Simulation summary

compound, space group, system, functional, remark, result
CoAu₂Cu₃, P2/m, -, PBE, -, minimum first-shell coordination distance d_min of Cu 2.573 Å; longest center-to-vertex distance in the Cu coordination polyhedron 2.757 Å
Ti₂NiCu, P2₁/m, -, LDA, -, minimum first-shell coordination distance d_min of Cu 2.488 Å; longest center-to-vertex distance in the Cu coordination polyhedron 2.617 Å
CuAlCl₄ (copper(I) tetrachloroaluminate), P2/m, -, PBE+D3(BJ), -, minimum first-shell coordination distance d_min of Cu 2.459 Å; longest center-to-vertex distance in the Cu coordination polyhedron 2.623 Å
CuCo₂BiO₄, C2/m, -, PBEsol, -, minimum first-shell coordination distance d_min of Cu 2.176 Å; longest center-to-vertex distance in the Cu coordination polyhedron 2.176 Å
Cu₂CdSnO₄, C2/m, -, PBEsol, doubtful, minimum first-shell coordination distance d_min of Cu 1.840 Å; longest center-to-vertex distance in the Cu coordination polyhedron 1.851 Å
AgCuAl₃, Cm, -, r2SCAN, -, minimum first-shell coordination distance d_min of Cu 2.593 Å; longest center-to-vertex distance in the Cu coordination polyhedron 2.933 Å
CuZr, Cm, -, PBEsol, -, minimum first-shell coordination distance d_min of Cu 2.517 Å; longest center-to-vertex distance in the Cu coordination polyhedron 3.205 Å
CuGaI₄, P2/m, -, r2SCAN+D3(BJ), -, minimum first-shell coordination distance d_min of Cu 2.818 Å; longest center-to-vertex distance in the Cu coordination polyhedron 2.825 Å
Ag₉CuIn₂Sn₄, Cm, -, PBEsol, -, minimum first-shell coordination distance d_min of Cu 2.781 Å
AgCuIn, Cm, -, PBEsol, -, minimum first-shell coordination distance d_min of Cu 2.598 Å; longest center-to-vertex distance in the Cu coordination polyhedron 3.494 Å
Ag₃Cu₂NiSn₂, Pmm2, -2.25% biaxial strain in the (001) plane, r2SCAN, doubtful, minimum first-shell coordination distance d_min of Cu 2.625 Å; longest center-to-vertex distance in the Cu coordination polyhedron 3.171 Å
Rb₃CuO₂, P2₁/c, -, PBEsol, -, minimum first-shell coordination distance d_min of Cu 1.796 Å; longest center-to-vertex distance in the Cu coordination polyhedron 1.797 Å
CuZr2, C2/m, -, PBEsol, -, minimum first-shell coordination distance d_min of Cu 2.496 Å; longest center-to-vertex distance in the Cu coordination polyhedron 3.205 Å
CuAlI₃Br, Cm, -, PBE+D3(BJ), doubtful, minimum first-shell coordination distance d_min of Cu 2.661 Å
NiCuAl2, P2/m, -, PBEsol, -, minimum first-shell coordination distance d_min of Cu 2.525 Å; longest center-to-vertex distance in the Cu coordination polyhedron 2.710 Å
Ag₅CuSn₂, Pm, -, LDA, -, minimum first-shell coordination distance d_min of Cu 2.802 Å; longest center-to-vertex distance in the Cu coordination polyhedron 2.949 Å
Ag₂CuSn, P2₁/m, -, PBEsol, -, minimum first-shell coordination distance d_min of Cu 2.699 Å; longest center-to-vertex distance in the Cu coordination polyhedron 3.025 Å
CuP2, P21/c, -, PBEsol, -, minimum first-shell coordination distance d_min of Cu 2.234 Å; longest center-to-vertex distance in the Cu coordination polyhedron 2.439 Å
CuZn₃O₄, C2/m, -, LDA, -, minimum first-shell coordination distance d_min of Cu 1.982 Å; longest center-to-vertex distance in the Cu coordination polyhedron 1.982 Å
Ni₂Cu₃, C2/m, -, PBE, -, minimum first-shell coordination distance d_min of Cu 2.516 Å; longest center-to-vertex distance in the Cu coordination polyhedron 2.553 Å
LiCu₃Al₄O₈, C2, -, PBEsol, -, minimum first-shell coordination distance d_min of Cu 1.903 Å; longest center-to-vertex distance in the Cu coordination polyhedron 1.932 Å
BaCuB₂O₅, C2, -, PBE, -, minimum first-shell coordination distance d_min of Cu 1.943 Å; longest center-to-vertex distance in the Cu coordination polyhedron 1.971 Å
Ag2Cu3Al3, C2/m, -, r2SCAN, -, minimum first-shell coordination distance d_min of Cu 2.503 Å; longest center-to-vertex distance in the Cu coordination polyhedron 3.257 Å
CuAl₇, C2/m, -, PBEsol, -, minimum first-shell coordination distance d_min of Cu 2.734 Å; longest center-to-vertex distance in the Cu coordination polyhedron 2.811 Å
Ag₃CuNi₂Sn₂, Pm, -, PBEsol, -, minimum first-shell coordination distance d_min of Cu 2.629 Å; longest center-to-vertex distance in the Cu coordination polyhedron 3.018 Å
NbMoCu₃Al₃, Pm, -, PBE, -, minimum first-shell coordination distance d_min of Cu 2.571 Å; longest center-to-vertex distance in the Cu coordination polyhedron 2.937 Å
AuCu₂Sn₃, Cm, -, r2SCAN, -, minimum first-shell coordination distance d_min of Cu 2.499 Å; longest center-to-vertex distance in the Cu coordination polyhedron 2.894 Å